Calculated properties

A surface Hf atom (bonded to 7 O, and to Cl of the adsorbate; 3.3 Å below the adsorbate-free surface's top heavy atom) beside intact adsorbed SiMe2Cl2 on amorphous HfO2 with 6.7 OH per nm² (coverage 0.84 per nm²) was studied in PBEsol ΔSCF on r2SCAN+rVV10 geometries (remark: its lab check passed, but had no case like this; one small patch, and a learned potential made the glass; its calibration, in a metal, may not carry over; at best metastable, as a reacted form is lower; a bond of the surface opens; less sure for a transition metal in a compound), where its Hf 4f7/2 core ionization energy (relative to the vacuum level of the surface with no adsorbate, calibrated using one experimental peak) equals 20.56 eV.
Within HSE06 ΔSCF on r2SCAN geometries, Y_{Zr}-Sr_{Hf} in HfZrO4 (hafnium zirconate) (Pc) (polar orthorhombic phase, Hf and Zr in alternate (001) planes, charge -1, atom: Sr with 8 O at 2.34 to 2.92 Å, part of the defect) (remark: such values missed their lab check, which had only other elements) is found to have a Sr 3d binding energy minus that of strontium substituting for hafnium in charge state -2 of 1.25 eV.
An O atom (neighbours Ga at 1.80 Å (which has 4 O), Zn at 2.02 Å (5 O), In at 2.05 Å (5 O)) in amorphous In-Ga-Zn oxide (In:Ga:Zn = 4:2:3) (defect-free, quenched sample 5, 1 eV broadening, energy scale calibrated to ZnO's measured peak) was studied in r2SCAN with half a core hole (remark: such values missed their lab check; a learned potential made the glass), where its X-ray absorption peak energy Ep (O K edge, 5th of 5 peaks) equals 547.2 eV.
the gas-phase ion-pair formation e⁻ + MgH(NiPr2) → Mg(NiPr2)⁺ (rearranged) + H⁻ + e⁻ was studied in PBE0-D3(BJ)//ωB97X-D3(BJ) (remark: not checked against measurements), where its reaction threshold energy from thermochemistry at 0 K equals 8.75 eV.
Within r2SCAN+rVV10, an unsupported (001) nanosheet comprising 6 cationic layers of antipolar Pbca-Hf0.5Zr0.5O2 (indexed on a 10.0 × 5.2 × 5.1 Å cell, Hf and Zr in alternate planes, bare, 2 Y for Hf and 1 O vacancy per 53 Å² cell, dopants in the second cation layer) (remark: not checked against measurements; includes a lasting rearrangement of the host) is found to have an E_sol (from bixbyite Y2O3, releasing m-HfO2) of -0.186 eV per Y and a Δ(E_vac,near − E_vac,far) on doping (faces near to and far from the dopants) of 1.11 eV.
gaseous SnFI2 (name: fluorodiiodotin) was studied in binary-encounter-Bethe (BEB) theory on G0W0 levels//ωB97X-D3(BJ) (remark: this method missed its lab check), where its maximum total electron-impact ionization cross section equals 15.4 Å².
Within rev-vdW-DF2, the elementary step SiH3CH3* → SiH2CH3* + H* on TaSi2(10-12) (Si termination) with CH3O pre-adsorbed at 7.9 per nm² (A = 1.53 nm²) (remark: this method missed its lab check on clean surfaces' barriers; the surface itself rearranges; the layer rearranges into a higher form than its reference, and a lower one may exist; an adsorbed state may be short-lived; the layer rearranges into a lower form than its reference; the layer has a lower arrangement that the search missed; counts from the reactant's rearranged layer; the top may be too high, as its layer is in a higher form than the reactant's; the search may have missed a lower arrangement of the layer; may include a further rebuilding of the surface; the barrier may be far too high, as the top wasn't joined to the reactant; no saddle, as the path falls straight to the products) is found to have an E_max(proposed path) − E(separately adsorbed products) of 0.34 eV.
The H-O interstitial pair in hexagonal Ru (ruthenium metal) (P6_3/mmc) (96-site supercell, H–O distance 2.44 Å, 2 shared host neighbors, H coordinated by 6 Ru and O by 4 Ru) was studied in r2SCAN meta-GGA (remark: not checked against measurements), where its E_bind (> 0 attractive, < 0 repulsive) equals -0.108 eV.
gaseous GaClBr (name: bromochlorogallium) was studied in G0W0@ωB97X-D3(BJ)//ωB97X-D3(BJ) (remark: not checked against measurements), where its negative of the energy of occupied level 1 relative to vacuum, counted from the highest, degenerate levels grouped equals 9.1 eV, its negative of the energy of occupied level 2 relative to vacuum, counted from the highest, degenerate levels grouped equals 11.1 eV, its negative of the energy of occupied level 3 relative to vacuum, counted from the highest, degenerate levels grouped equals 11.3 eV, its negative of the energy of occupied level 4 relative to vacuum, counted from the highest, degenerate levels grouped equals 12.1 eV, its negative of the energy of occupied level 5 relative to vacuum, counted from the highest, degenerate levels grouped equals 12.3 eV and its negative of the energy of occupied level 6 relative to vacuum, counted from the highest, degenerate levels grouped equals 13.0 eV.
Vacancy-mediated Pd diffusion in hexagonal NbB2 (niobium diboride) (P6/mmm) (substituting for Nb, as a complex with a vacant Nb site) was studied in r2SCAN meta-GGA (remark: not checked against measurements; the ideal crystal is unstable in this method; an upper bound; activation energies built on it missed their lab check), where its barrier to migration parallel to the (001) plane equals 4.95 eV, its upper bound on the migration barrier for three-dimensional diffusion equals 7.80 eV and its E_saddle,max (solute hops) − E_min (solute–vacancy pair) equals 0.61 eV.
Within harmonic transition-state theory on rev-vdW-DF2, the reaction C6H6* → cyclo[CCHCHCHCHCH]* + H* on Si-terminated tetragonal WSi2(112) precovered with 14.5 Si per nm² (A = 1.24 nm²) (remark: this method missed its lab check on clean surfaces' barriers; the layer rearranges into a lower form than its reference; an adsorbed state may be short-lived; the search may have missed a lower arrangement of the layer) is found to have a lg(k_fwd/s⁻¹) at 200 °C of 3.5, a lg(k_fwd/s⁻¹) at 300 °C of 5.3 and a lg(k_fwd/s⁻¹) at 400 °C of 6.5.
Within r2SCAN meta-GGA, an O atom (bonded to 3 Ga; 1.82 Å from the defect) at an O vacancy holding one H (charge +1; as H on metal; the missing O was bonded to 3 Ga; nearest metals Ga at 1.8 Å, Ga at 2.0 Å, Ga at 2.1 Å, Ga at 3.1 Å and Ga at 3.6 Å) in amorphous In-Ga oxide (In:Ga = 1:5) (remark: not checked against measurements; a learned potential made the glass; without the cell's charged background, about 0.2 eV higher per unit of positive charge; with the core hole its sign may differ) is found to have an O 1s binding energy shift without final-state effects, relative to the O average in the defect-free film of 0.26 eV and an initial-state O 1s core-level shift (CLS) from the same atom's binding energy in the pristine structure of 0.04 eV.
Within HSE06-D3(BJ)//r2SCAN+rVV10, the etch step (*N)2(*NH)Si(NH2) + HF(g) + HF(g) → (*N)2(*NH)SiF + HF(g) + NH3(g) (HF replacing NH2, with a second HF as the proton's relay) on amorphous Si3N4 with 4.3 NH2 and 4.3 NH per nm² (at the Si that starts bonded to N at 1.71, N at 1.71, N at 1.81 and N at 1.85 Å, whose 1.71 Å bond breaks, 1.16 nm² cell) (remark: its edge-sharing tetrahedra may be unusually reactive; one patch of a glass that a learned potential made; one site of one small amorphous model; the surface is metastable, as it has a lower form) is found to have a theoretical thin-slab E_gap incl. surface states after reaction and desorption of any volatile product of 4.54 eV, a vacuum-aligned highest occupied level of the product slab, free of gaseous products of -5.39 eV and a vacuum-referenced energy of the slab's lowest unoccupied state after reaction and desorption of any volatile product of -0.85 eV.
Vacancy-mediated K diffusion in cubic ZrC (zirconium monocarbide) (Fm-3m) (substituting for Zr, as a complex with a vacant Zr site) was studied in PBEsol on r2SCAN geometries (remark: the same calculation in r2SCAN missed its lab check; a lower path may be missing), where its activation energy of diffusion at a fixed vacancy concentration equals 0.52 eV.
Within r2SCAN on HSE06 geometries, Ge_{Si}-F_{C} in 4H-carborundum (4H polytype, charge 0, spin 1/2, on the hexagonal site of Si and the quasi-cubic site of C, about C1 symmetry, nucleus: F with 1 Si at 1.65 Å, part of the defect, 2.27 Å from the atom with the most spin) is found to have a Voronoi atomic spin population ρ of 0.016 electrons.
Within r2SCAN meta-GGA, an O atom (bonded to 2 Ga and 2 Zn; 2.82 Å from the defect) at an O vacancy (charge +2; the missing O was bonded to 2 Ga and 1 Zn; nearest metals Zn at 2.4 Å, Ga at 2.5 Å, Ga at 2.8 Å, Ga at 2.9 Å and Zn at 3.3 Å) in amorphous Ga-Zn oxide (Ga:Zn = 2:1) (remark: not checked against measurements; a learned potential made the glass; without the cell's charged background, about 0.2 eV higher per unit of positive charge; with the core hole its sign may differ) is found to have an O 1s binding energy shift without final-state effects, relative to the O average in the defect-free film of 0.31 eV and an initial-state O 1s core-level shift (CLS) from the same atom's binding energy in the pristine structure of 0.36 eV.
Within r2SCAN+rVV10, the reaction Zn-O + HF → Zn-F + H-O of one molecule with one Zn-O bond in amorphous Zn2SiO4 (at one 2.03 Å bond picked for a low product, with the attacked Zn bonded to 4 O, and the leaving O to 1 Si and 2 Zn at angles of 91° and 139° to the bond) (remark: this method missed its lab check on reaction energies; a learned potential made the glass; other bonds change too; the search is unsure in glasses with a metal; the molecule splits at another bond first; the attacked bond doesn't fully break) is found to have a ΔGr (T = 25 °C, pi = 1 bar for every gas) of -1.27 eV, a ΔGr (T = 400 °C, pi = 1 bar for every gas) of -0.68 eV and a ΔGr (T = 900 °C, pi = 1 bar for every gas) of 0.08 eV.
Within harmonic transition-state theory on r2SCAN+rVV10//rev-vdW-DF2, CH3OH* → CH2OH* + H* on Ir(111) already carrying 9.7 × 10¹⁴ O adatoms/cm² (A = 1.03 nm²) (remark: the same calculation in rev-vdW-DF2 missed its lab check on clean surfaces' barriers; the barrier may be too high, as the path starts above the reactants' lowest state; the layer rearranges into a higher form than its reference, and a lower one may exist; the search may have missed a lower arrangement of the layer) is found to have a log10 of the unblocked reaction probability per gas-surface encounter at 300 °C (no blocking by the layer) of -8.0.
Within ωB97X-D3(BJ), the prereaction complex for gas-phase formation of Ru(HCOO)F4 and HF from RuF5 and HCOOH by protonolysis (S = 3/2) is found to have a H–F distance (bond formed in the reaction) of 1.55 Å and a Mayer bond index of the H-F bond that the reaction creates of 0.12.
Within r2SCAN+rVV10, the band of the Hf-O stretch of OH bonded to Hf (mixed with the symmetric Al-O stretch of OH bonded to two Al and Hf; one mode per cell) at the reacting site after the step O-HfCl3* + H2O → O-HfCl2(OH)* + HCl (earlier: HfCl4 binds at O-H and loses Cl as HCl) on hydroxylated α-Al2O3(0001) surface with 15.3 bridging OH groups per nm² (simulation cell of 1.4 nm²) (remark: the product may have lower forms; less sure, as it couples to atoms that were held) is found to have a proportion of the band due to the named motion of 43 %.
Within PBEsol on HSE06 geometries, Na_{Mg}-N_{O} in rocksalt magnesia (charge: -1 e, electron spin: 1/2, point group: ~C4v) is found to have a net spin magnetization summed over all Mg sites of 0.04 electrons, a net spin magnetization summed over all N sites of 0.75 electrons, a net spin magnetization summed over all Na sites of 0.03 electrons and a net spin magnetization summed over all O sites of 0.18 electrons.
Within HSE06 hybrid DFT, Ni on Y's site in rhombohedral YOF (R-3m) (remark: less sure for a partly filled d or f shell; the host's gap may be too narrow; this method missed its lab check) is found to have a (0/-) CTL above the VBM of 2.01 eV, a (0/-) CTL below the CBM of 4.63 eV, a (-/2-) CTL above the VBM of 4.69 eV and a (-/2-) CTL below the CBM of 1.95 eV.
Within rev-vdW-DF2, the reaction Co(PF3)3* → Co(PF3)2* + PF3* on Co/Si-terminated CoSi2(110) (remark: this method puts whole depositions too far uphill) is found to have a reaction energy with each species adsorbed separately of -0.24 eV.
the isolated Bi adatom on Pd(111) at an A step (square microfacet) was studied in transition-state theory on RPBE with PBEsol's prefactor (remark: the same calculation in r2SCAN+rVV10 missed its lab check on barriers; the slab's magnetism may be an artefact; only a scale, as the barrier is under 3 kT), where its hop frequency per pathway on the terrace at 100 °C equals 9.8e+10 s⁻¹, its hop frequency per pathway on the terrace at 250 °C equals 2.1e+11 s⁻¹ and its hop frequency per pathway on the terrace at 400 °C equals 3.3e+11 s⁻¹.
Within ωB97X-D3(BJ), the gas-phase abstraction Ir(EtCp)(CO)2 + Cl → Ir(cyclo[C(CH2CH2)CHCHCHCH])(CO)2 + HCl is found to have a ΔS of reaction at 1 bar and 298 K of 29.8 J/(mol K) and a reaction zero-point energy change ΔE_ZPE of -21.9 kJ/mol.
a free-standing (101) film of 6 cation layers cut from tetragonal (P42/nmc) HfO2 (indexed on a 3.6 × 3.6 × 5.2 Å cell, with 2 H2O taken up on each face, doped with 1 Al for Hf and 1 interstitial H per 45 Å² cell, dopants in the outermost cation layer at the face with the lower vacuum level before doping) was studied in LDA on r2SCAN+rVV10 geometries (remark: the same calculation in r2SCAN+rVV10 missed its lab check; the doped film is only metastable; the doped film is only metastable with the dopants in the middle), where its segregation energy relative to the film center (negative = favorable) equals -1.196 eV per Al.
Within harmonic transition-state theory on optB88-vdW//rev-vdW-DF2, the surface reaction CH3CH2OH(ads) + Cl(ads) → CH3CH2O(ads) + HCl(ads) on Mo(110) bearing 8.0 preadsorbed Cl per nm² (A = 1.12 nm²) (remark: the same calculation in rev-vdW-DF2 missed its lab check on clean surfaces' barriers; the layer rearranges into a higher form than its reference, and a lower one may exist; the barrier may be too high, as the path starts above the reactants' lowest state; may be too fast, as any rise to the separated fragments isn't counted) is found to have a 200 °C forward rate constant per site at unit coverages, log10(k/s⁻¹) of -0.6, a 300 °C forward rate constant per site at unit coverages, log10(k/s⁻¹) of 1.8 and a 400 °C forward rate constant per site at unit coverages, log10(k/s⁻¹) of 3.4.
The reaction O-AsCl2* + H2O → O-AsCl(OH)* + HCl (co-reactant's ligand exchange; following O-H* + AsCl3 → O-AsCl2* + HCl; the grafted As is bonded to one O of the surface) on α-cristobalite SiO2(101) with a single-silanol density of 4.9 nm⁻² (simulation cell of area 1.63 nm²) was studied in transition-state theory on HSE06-D3(BJ)//r2SCAN+rVV10 (remark: r2SCAN+rVV10 missed its lab check on barriers; a higher saddle may lie on the way; the products lie above the transition state), where its base-10 logarithm of the forward reaction rate (s⁻¹ per vacant site) for the gaseous reactant at 1 Torr and 100 °C equals -1.8, its base-10 logarithm of the forward reaction rate (s⁻¹ per vacant site) for the gaseous reactant at 1 Torr and 200 °C equals -1.1, its base-10 logarithm of the forward reaction rate (s⁻¹ per vacant site) for the gaseous reactant at 1 Torr and 300 °C equals -0.6, its base-10 logarithm of the forward reaction rate (s⁻¹ per vacant site) for the gaseous reactant at 1 Torr and 400 °C equals -0.2, its lg(k/s⁻¹) for passage over the barrier from the adsorbed state at 100 °C equals -0.6 and its lg(k/s⁻¹) for passage over the barrier from the adsorbed state at 200 °C equals 2.1.
the reaction Ti(N(CH3)2)3(Cp)* → Ti(N(CH3)2)3* + (Cp)* on Si/Ti-terminated C54-TiSi2(131) (axes a < b < c) was studied in rev-vdW-DF2 (remark: this method missed its lab check; an adsorbate's ring lies on the surface, and has nearly left its metal), where its intrinsic activation energy of the surface step, from the adsorbed reactant equals 0.12 eV.
an additional Au atom in carbon-doped oxide (SiCOH) with one methyl per Si atom (total charge +2, EF halfway between the band edges, sample mean over cells with the metal at each cell's lowest-energy site) was studied in r2SCAN meta-GGA (remark: not checked against measurements; the glass is a bond-switching model), where its solution energy relative to bulk Au equals 7.07 eV and its solution energy relative to a free gold atom equals 3.64 eV.
Within ωB97X-D3(BJ), gaseous SiF2(CH3)2 is found to have a molecular dipole moment of 2.43 D.
Within PBEsol on r2SCAN geometries, a Nb_{Ti} center in tetragonal TiAl3 (titanium trialuminide) (I4/mmm) (remark: not checked against measurements) is found to have a solution energy of Nb relative to bulk Nb and bulk Ti of -0.09 eV.